Computed values

Q: What does HSE06 ΔSCF on r2SCAN+rVV10 geometries give for an O atom (in C5H7O2; bonded to C, and to Y of the surface) of reacted acetylacetone (enol) (split into C5H7O2 (on Y) and H (on O)) on fluorinated bixbyite Y2O3(111) at a bridging F coverage of 3.1 nm⁻² (surface concentration Γ = 0.52 nm⁻²) (remark: not checked against measurements; other products may be lower)?
A: The O 1s XPS chemical shift from O bound to C in gas-phase acetylacetone (Hacac) is -0.97 eV.

Task: estimate the r2SCAN ΔSCF result for an O atom (neighbours Ga at 1.97 Å (which has 4 O), Ga at 1.98 Å (4 O), Zn at 1.99 Å (4 O), In at 2.31 Å (5 O); 1.99 Å from the defect) at an O vacancy (charge +2; the missing O was bonded to 1 Ga and 3 Zn; nearest metals Zn at 1.7 Å, Zn at 2.4 Å, Ga at 2.4 Å, Zn at 3.0 Å and Ga at 3.3 Å) in amorphous In-Ga-Zn-O (In:Ga:Zn = 1:1:2) (remark: not checked against measurements; a learned potential made the glass; includes a lasting rearrangement of the glass; without the cell's charged background, about 0.2 eV higher per unit of positive charge).
Answer: O 1s core-level shift (CLS) from the mean O binding energy in the pristine film 0.49 eV